With DFT-r2SCAN, we obtain for the (100) surface of Pd7Ni5 in C2/m (10.9 Å film) a mean NN distance of 2.536 Å, a film thickness measured between the outermost atomic centers of 9.318 Å and a shortest interatomic distance of 2.428 Å. With DFT-PBEsol, we obtain for a Bi dopant on a Ti site (Bi_Ti) (site 2 of 3) in trigonal Ti10Ga6N in P-31m (1-in-20 replacement) a substitutional energy of 1.91 eV. With DFT-PBEsol, we obtain for CsHgInCl6 in P312 an electron effective mass of 0.64 m_0. With r²SCAN+rVV10, we obtain for monoclinic La2CoAg (110) in P2_1/m (film thickness 10.3 Å) a WF of 2.95 eV. With LC-ωPBE, we obtain for monoclinic ZnHgV2O7 in C2 a median optical transition energy of 13.16 eV. With DFT-PBEsol, we obtain for orthorhombic CaMgPd in Pnma a density of states within about 0.4 eV of the Fermi energy of 0.410 states/eV per atom. Calculations on Ti3AgCu4 in Pmm2 with DFT-HSE06 yield a density of states within about 0.4 eV of the Fermi energy of 0.543 states/eV per atom. Calculations on Be2Hg5Te7 in Cm with B1WC yield a calculated width of the largest electronic gap close to EF of 0.404 eV and a calculated energy gap between occupied and unoccupied states of 0.404 eV. With PET-OMat-S (machine-learned potential), we obtain for rhombohedral PtAgCu5Al in R3m a frequency of the lowest Γ-point optical mode (negative values denote imaginary frequencies) of 74.06 cm-1. Calculations on neutral O in an interstitial position (O_i) in rhombohedral Sr2Au6Zn3 in R-3c (44-atom cell, chemical potentials of the pure elements) with DFT-PBEsol yield an E_f of -1.54 eV. Calculations on tetragonal SrInAlTe4 (100) in P4/nbm (film thickness 4.1 Å) with DFT-HSE06 yield a surface energy of 0.18 J m⁻². Calculations on a thin film exposing the (100) face of SrAg2GaS4 (~10 Å thick, indexed on the ordered crystal's axes, outermost S replaced by Se) with DFT-PBEsol yield a WF of 5.87 eV. Calculations on Ta6InSn in Pm-3 with r²SCAN+rVV10 (remark: doubtful: it includes the strain energy of another functional's geometry) yield an E_f of -0.01 eV atom⁻¹. With GAM, we obtain for a sheet of Hf2VSnSe8 in P2/m (1 layer) (remark: not the ground state) a density of states within about 0.2 eV of the Fermi energy of 0.435 states/eV per atom, a spin polarization ratio near the Fermi energy of 72.86 % and a largest local magnetic moment (spin contribution) of 1.561 μB. Calculations on a vanadium dopant on an In site in CsCl-type PdIn (1-in-16 replacement) with DFT-PBEsol yield a density of states within about 0.4 eV of the Fermi energy of 0.459 states/eV per atom, a spin polarization ratio near the Fermi energy of 16.97 % and a largest local magnetic moment (spin contribution) of 2.279 μB. Calculations on triclinic Ag2PdCoF6 (110) in P-1 (film thickness 9.6 Å) with HSEsol yield a valence band maximum below the vacuum level of 6.15 eV.